First-principles data

an O vacancy with one H inside, in amorphous InWO (cation ratio In:W = 5:1) (defect charge 0, H bridging In and W at 1.90 and 1.96 Å respectively, H to nearest O 2.47 Å) was studied in r²SCAN (remark: a learned potential made the glass), where its Bader charge of H equals -0.48 e.